{"compound": "the gas-phase dissociation SeMeBr⁻ → SeMe⁻ + Br", "method": "ωB97M-V//ωB97X-D3(BJ)", "remark": "not checked against measurements", "D(0 K) [eV]": 2.01}
{"compound": "m-hafnium oxide", "system": "Ta(Hf) defect, charge 0, spin 1/2, about C1 symmetry, nucleus: Ta with 7 O at 2.01 to 2.22 Å, part of the defect and with the most spin", "method": "HSE06", "remark": "transition-metal guests' couplings missed their lab check; much of the isotropic part may be the PAW potential's error; the PAW potential made test molecules' isotropic parts too large; the orbital term is left out, and may be large; the isotropic part lacks core polarization; in a test radical the isotropic part was over 25% off the all-electron value", "isotropic hyperfine interaction parameter for tantalum-181 [MHz]": -469}